tetragonal (P42/nmc) ZrO₂:La with La at a cation-site fraction of 6.25% and compensating V_O at an O-site fraction of 1.56%, ε_xx = ε_yy = -1% referred to the polar phase's (111) plane, this phase's own lowest-energy orientation, one SQS realization, Zr₃₀La₂O₆₃ / r²SCAN+rVV10 (remark: not checked against measurements) / theoretical band gap (counting any defect levels) 4.3 eV
amorphous Si₃N₄, surface groups: 4.3 NH₂/nm² + 4.3 NH/nm², reaction N-H* + HfCp(NMe2)3 → N-Hf(C5H5)(NMe2)2* + HNMe2 (HfCp(NMe2)3 = (cyclopentadienyl)tris(dimethylamido)hafnium) at a full inhibitor layer of butylamine (bound by BuNH2 → C4H11N*; 1.7 per nm²), slab cell with a surface area of 1.16 nm² / r²SCAN+rVV10 (remark: not checked against measurements; a spectator ligand has slipped on or left its metal; its edge-sharing tetrahedra may be unusually reactive; one patch of a glass that a learned potential made; the slab has a lower form) / reaction energy (from the separated reactants to the adsorbed products) -0.54 eV
amorphous TiO₂ with 4.1 OH/nm², reaction O-[C5H13O2Si]* + MoO2Cl2 → O-MoOCl2(O[C5H13O2Si])* at a full inhibitor layer of trimethoxy(propyl)silane (bound by Si(nPr)(OMe)3 + H* → SiC5H13O2* + CH4O; 2.0 per nm²), 1.46 nm² supercell, gas pressure 10 Pa / transition-state theory on HSE06-D3(BJ)//r²SCAN+rVV10 (remark: not checked against measurements; an unconfirmed saddle; one patch of a glass that a learned potential made; the product can fall back, so it assumes a further step that takes 1 s; with estimated vibrations) / log10 of the net rate per site in s⁻¹, ignoring competing reactions (250 °C) -8.9 / log10 of the net rate per site in s⁻¹, ignoring competing reactions (400 °C) -8.7 / log10 of the net rate per site in s⁻¹, ignoring competing reactions (550 °C) -9.7
isolated neutral Se–Ta diatomic system, collision: head-on, energy: CM frame, electronic state: lowest found / scalar-relativistic ωB97M-V (remark: not checked against measurements; lacks spin-orbit coupling, which matters here) / distance of closest approach (at 1 eV) 1.778 Å / distance of closest approach (at 3 eV) 1.724 Å / distance of closest approach (at 10 eV) 1.600 Å / distance of closest approach (at 30 eV) 1.414 Å / distance of closest approach (at 100 eV) 1.149 Å / distance of closest approach (at 300 eV) 0.905 Å
aqueous equilibrium [Ce(H2O)8]³⁺ + NO3⁻ ⇌ [Ce(NO3)(H2O)8]²⁺, ligand, in any protonation state: nitrate / ωB97M-V/C-PCM//B3LYP-D4 with no outer waters (remark: the same calculation in ωB97M-V/SMD missed its lab check) / log10 of the binding constant at 25 °C 4.7
titanium at the coincidence-lattice interface of iridium (111) with the oxygen-terminated (0001) face of α-quartz SiO₂, solute on an Ir site, 0.7 Å from the interface, 0.83 nm²/solute, 13:4 matched surface cells, rotated 13.9°, SiO₂ strained by -0.4%/-0.4% / r2SCAN (remark: not checked against measurements; an idealized interface, with no sites tried inside the SiO2; the partner has distorted) / segregation energy from a substitutional site in bulk Ir (negative if bound) -2.07 eV
process SiHFI₂(g) + e⁻ → SiHFI(g) + I⁺(g) + 2e⁻ / CCSD(T)//ωB97X-D3(BJ) (remark: not checked against measurements) / thermochemical threshold energy at 0 K 13.38 eV
C (Fd-3m), Si on C's site next to a vacancy of C, in its lowest form at each charge / HSE06 / change in formation energy at a hydrostatic volume change of -1.5% (charge -2, Fermi level at the valence band top) 136 meV / change in formation energy at a hydrostatic volume change of +1.5% (charge -2, Fermi level at the valence band top) -140 meV / change in formation energy at -2% biaxial strain in the (001) plane in the most favourable orientation (charge -2, Fermi level at the valence band top) 7 meV / change in formation energy at +2% biaxial strain in the (001) plane in the most favourable orientation (charge -2, Fermi level at the valence band top) -856 meV / change in formation energy at -1% strain under uniaxial stress along [110] in the most favourable orientation (charge -2, Fermi level at the valence band top) -199 meV / change in formation energy at +1% strain under uniaxial stress along [110] in the most favourable orientation (charge -2, Fermi level at the valence band top) -375 meV
solution-phase equilibrium [Mo(OH)₃(H₂O)₃]⁺ ⇄ [Mo(OH)₄(H₂O)₂] + H⁺ (solvent: water) / r²SCAN-D4/SMD//B3LYP-D4 with 12 explicit outer waters (remark: the same calculation in ωB97M-V/SMD missed its lab check; the method's mean absolute error on like measurements is 2.6 log units) / pKa at 25 °C 4.0
electron-induced heterolytic cleavage NO₂ → NO⁺ + O⁻ in the gas phase / PBE0-D3(BJ)//ωB97X-D3(BJ) (remark: not checked against measurements) / thermochemical threshold energy at 0 K 11.57 eV
pristine Ru(0001), reaction MoO2Cl2 → MoOCl2* + O* at a full inhibitor layer of bis(dimethylamino)dimethylsilane (bound by SiMe2(NMe2)2 → SiC6H17N2* + ½ H2; 1.9 per nm²), 1.57 nm² supercell, gas pressure 10 Pa / transition-state theory on rev-vdW-DF2//r²SCAN+rVV10 (remark: not checked against measurements; from a constrained structure, not a true saddle; the adsorbed precursor is ionized, so this holds only at about one per cell; the inhibitors move aside, over an unknown barrier; the product can fall back, so it assumes a further step that takes 1 s; the rate leaves out the wait in a deeper state, so may be far too fast; the top may be a constrained point on the way into the layer; with estimated vibrations) / log10 of the net rate per site in s⁻¹, ignoring competing reactions (250 °C) 3.2 / log10 of the net rate per site in s⁻¹, ignoring competing reactions (400 °C) -0.5 / log10 of the net rate per site in s⁻¹, ignoring competing reactions (550 °C) -2.8
cleavage of the Si–Ge bond by HF in water for the SiH(GeH₃)(OH)-GeH₃ cluster model of SiGe, explicit solvation by 3 further H2O, 1 mol dm⁻³ etchant, by an associative mechanism / ωB97M-V/SMD//B3LYP-D4 (remark: this method missed its lab check; in ωB97M-V/SMD it lies below a neighboring minimum, so is no barrier from that side) / Gibbs energy of the third transition state relative to the separated reactants (2 H transfers, 25 °C) 52.0 kJ/mol
amorphous InGaZnO₄, Ga atom (with a share of the trapped electrons; neighbours O at 1.84, 1.97 and 2.02 Å; nearest metal Zn at 2.58 Å; 1.48 Å from the defect) at an O vacancy holding one H (charge -1; as H on metal; the missing O was bonded to 1 In and 2 Ga; nearest metals Ga at 1.5 Å, Zn at 1.6 Å, Zn at 2.3 Å, Ga at 2.5 Å and Ga at 3.0 Å) / r²SCAN ΔSCF (remark: not checked against measurements; a learned potential made the glass; metals trap two of the electrons, and in HSE06 such forms are almost never as stable as charge +1; without the cell's charged background, about 0.2 eV higher per unit of positive charge) / core-level Ga 2p binding-energy shift (relative to its element's mean in the defect-free film) -0.51 eV
gaseous MgI⁺, cation of: magnesium monoiodide / ωB97M-V//ωB97X-D3(BJ) / ground-state spin multiplicity 1
clean Si-Co-Si trilayer-terminated CoSi₂(111), Cl atom (bonded to B, and to Si of the surface; one of 3 alike) of intact adsorbed BCl3, 0.91 nm⁻² coverage / PBEsol ΔSCF on r²SCAN+rVV10 geometries (remark: its lab check passed, but had no case like this; at best metastable, as a reacted form is lower) / core-level Cl 2p3/2 binding energy (from the Fermi level, calibrated to one measured line) 199.41 eV
5-layer stack of WS2 in AbA BcB CaC AbA CaC stacking, stacking listed bottom to top, anions in uppercase / r²SCAN+rVV10 (remark: not checked against measurements) / conduction band minimum relative to the vacuum above (at K) -4.098 eV / share of the conduction band minimum on layer 1 from the bottom 100 % / share of the conduction band minimum on layer 2 from the bottom 0.00 % / share of the conduction band minimum on layer 3 from the bottom 0.00 % / share of the conduction band minimum on layer 4 from the bottom 0.00 % / share of the conduction band minimum on layer 5 from the bottom 0.00 %